## Ga4Al3P6As (R3m)
PBEsol results
directionally averaged hole effective mass (harmonic mean): 0.317 m_0

## carbon dioxide (CO2) (P6_322, hexagonal)
HSE06 results
calculated bandgap energy: 7.73 eV